Calculated properties

BaYbAsBr (R3m, #160) by r2SCAN+rVV10 => imaginary part of the interband dielectric function at 0.5 eV 8.3, imaginary part of the interband dielectric function at 0.75 eV 4.9, imaginary part of the interband dielectric function at 1 eV 3.7, imaginary part of the interband dielectric function at 1.25 eV 1.8, imaginary part of the interband dielectric function at 1.5 eV 1.7, imaginary part of the interband dielectric function at 2 eV 2.6